Simulation summary

| Compound | Symmetry | Theory | Density of electronic states g(E) within roughly 0.2 eV on either side of the Fermi level [states/eV per atom] |
|---|---|---|---|
| LaYCu4 | F-43m | WC | 1.037 |